At the r2SCAN meta-GGA level, Hf4RuCu (space group P4/mmm) shows an atomic volume of 18.6 Å³ per atom.

According to a calculation of effective masses (r2SCAN on HSE06's structure, without spin-orbit coupling), Na2ZnSiO4 (space group Pc) has a DOS effective mass of electrons mde of 0.44 m_e, a DOS effective mass md* for holes of 10.32 m_e, an average hole effective mass of 5.52 m_e, a smallest splitting between the lowest and next conduction bands near the conduction band minimum of 3.15 eV, a smallest principal value of the conduction-band effective mass tensor of 0.43 m_e and a m*e along the heaviest axis of 0.45 m_e.

At the r2SCAN meta-GGA level, the (213) face of Nb5Ga2Sb (space group I4/mcm) shows a specific surface energy of 2.11 J m-2.

At the r2SCAN meta-GGA level, the (331) face of half-Heusler VFeSb shows a specific surface energy of 1.59 J m-2.

According to HSE06 hybrid DFT, LaAlGe2O7 (space group P21/c) has a calculated Eg (direct) of 5.66 eV.

At the r2SCAN meta-GGA level, Ca5CdO6 (space group C2/m) shows a formation energy per atom of -2.90 eV/atom.

At the r2SCAN meta-GGA level, the Br_i defect in Ni2Sn (space group P63/mmc) shows a relaxation volume of one Br interstitial of 45.0 Å3 and a Δμ_tot of the cell upon incorporation of a single Br atom of 0.00 Bohr magnetons.

According to r2SCAN meta-GGA, the (10-13) face of ScHf (space group P-6m2) has a specific surface energy of 1.69 J m-2.

At the HSE06 hybrid DFT level, Ga8O5(BO4)(BO3)3 (space group Cm) shows a calculated Eg (direct) of 4.84 eV. Measurements on Ga8O5(BO4)(BO3)3 (C2/m) find a band gap of 4.46 eV (powder, hydrothermal synthesis).

According to RPBE, the (10-10) face of Pd5AgSn3 (space group P63/mcm) has an electron work function of 4.48 eV.

According to r2SCAN meta-GGA, Ca2Pd2Bi (space group Fdd2) (elements: metals) has a lowest antisite pair formation energy of 0.37 eV.

According to HSE06 with spin-orbit coupling where it matters, at 300 K, α-GeTe has a m*_DOS,h (HSE06) of 0.83 m_e.

According to HSE06 hybrid DFT, TaNbO4 (space group C2/m) has a calculated energy gap of 0.84 eV.

According to r2SCAN+rVV10, the (011) face of LiSc2O3 (space group Immm) has a specific surface energy of 1.39 J m-2.

According to r2SCAN meta-GGA, W3Cr5 (space group Amm2) has a formation energy per atom of 0.16 eV/atom.

According to r2SCAN+rVV10, the (110) face of Ag2HgSiSe4 (space group Pc) has a specific surface energy of 0.31 J m-2.